Computed values

When As3In5P2 in C2 is calculated with r2SCAN+rVV10, the density is 5.29 g/cm³, the energy above competing phases is 2 meV/atom and the cohesive energy is 3.31 eV/atom. We ran r2SCAN+rVV10 on NbO10V3 in I4/mmm and found that its density is 3.93 g/cm³, its energy above competing phases is 63 meV/atom and its cohesive energy is 6.14 eV/atom. When GeSe in Pca21 is calculated with r2SCAN+D4, the density is 5.29 g/cm³. When GeSe (orthorhombic, Pnma) is measured, the density is 5.6 g/cm³ (298 K). We ran r2SCAN meta-GGA on Ag8LaZn4 in I4/mmm and found that its density is 9.10 g/cm³, its energy above competing phases is -5 meV/atom, its cohesive energy is 2.68 eV/atom and its states at Fermi level is 0.36 per eV per atom. When rutile O2Pt in P42/mnm is calculated with r2SCAN meta-GGA, the density is 11.54 g/cm³, the energy above competing phases is 38 meV/atom, the cohesive energy is 4.37 eV/atom and the states at Fermi level is 0.27 per eV per atom. Experimentally, O2Pt (phase not stated) has a density of 10200 kg/m³ (298 K). When C9Ta17Ti in R3m is calculated with r2SCAN meta-GGA, the density is 14.45 g/cm³, the cohesive energy is 8.43 eV/atom and the states at Fermi level is 0.171 per eV per atom. We ran r2SCAN meta-GGA on SrCN2 in Pnnm and found that its density is 3.12 g/cm³, its energy above competing phases is -416 meV/atom and its cohesive energy is 5.72 eV/atom. When BiCu4O12TaTi2 in P1 is calculated with r2SCAN+U, the density is 7.20 g/cm³ and the energy above competing phases is 64 meV/atom. We ran r2SCAN meta-GGA on NaSbZn in Pnma and found that its density is 4.98 g/cm³, its energy above competing phases is -62 meV/atom and its cohesive energy is 2.12 eV/atom. When In3S4 in C2/m is calculated with r2SCAN meta-GGA, the density is 4.92 g/cm³, the energy above competing phases is 48 meV/atom, the cohesive energy is 3.42 eV/atom and the states at Fermi level is 0.17 per eV per atom. We ran r2SCAN meta-GGA on WFe2B2 in P4/mbm and found that its density is 10.84 g/cm³, its energy above competing phases is 11 meV/atom, its cohesive energy is 6.24 eV/atom and its states at Fermi level is 0.30 per eV per atom. We ran r2SCAN meta-GGA on BiV6 in P4/nmm and found that its density is 7.49 g/cm³, its cohesive energy is 4.30 eV/atom and its states at Fermi level is 1.023 per eV per atom. We ran r2SCAN meta-GGA on B4Co7Zn in Amm2 and found that its density is 8.22 g/cm³, its energy above competing phases is 74 meV/atom, its cohesive energy is 5.07 eV/atom and its states at Fermi level is 0.50 per eV per atom. When Ir2RhSn3 in P63/mmc is calculated with r2SCAN meta-GGA, the density is 12.09 g/cm³, the energy above competing phases is 5 meV/atom, the cohesive energy is 5.24 eV/atom and the states at Fermi level is 0.37 per eV per atom. We ran GGA-PBEsol on Be2Ga2O5 in Ima2 and found that its density is 5.05 g/cm³ and its energy above competing phases is 181 meV/atom. When GePd4Rh4 in I4/mmm is calculated with r2SCAN meta-GGA, the density is 11.72 g/cm³, the energy above competing phases is 151 meV/atom and the states at Fermi level is 1.19 per eV per atom. We ran r2SCAN meta-GGA on SrRh3B2 in P6/mmm and found that its density is 8.58 g/cm³, its energy above competing phases is -2 meV/atom, its cohesive energy is 5.69 eV/atom and its states at Fermi level is 0.21 per eV per atom. When CsNiO2 in P6/mmm is calculated with r2SCAN+U, the density is 4.69 g/cm³ and the energy above competing phases is 106 meV/atom. We ran r2SCAN meta-GGA on La2BiO2 in Ibam and found that its density is 7.20 g/cm³, its energy above competing phases is -105 meV/atom and its cohesive energy is 6.09 eV/atom. We ran r2SCAN+U on Ni2O6PdPt in R3 and found that its density is 8.18 g/cm³ and its energy above competing phases is 2 meV/atom. When Cl4Cu7S3 in P3m1 is calculated with r2SCAN meta-GGA, the density is 4.32 g/cm³, the energy above competing phases is 4 meV/atom, the cohesive energy is 3.44 eV/atom and the states at Fermi level is 0.65 per eV per atom. We ran r2SCAN+rVV10 on HgGeS in Imm2 and found that its density is 6.78 g/cm³, its energy above competing phases is 64 meV/atom and its cohesive energy is 2.75 eV/atom. When Mg7NSc2 in P-3m1 is calculated with r2SCAN meta-GGA, the density is 2.19 g/cm³, the energy above competing phases is 22 meV/atom, the cohesive energy is 2.91 eV/atom and the states at Fermi level is 0.51 per eV per atom. When Pt2Sn2TaY in I-42d is calculated with r2SCAN meta-GGA, the density is 11.37 g/cm³, the energy above competing phases is -63 meV/atom and the cohesive energy is 5.92 eV/atom.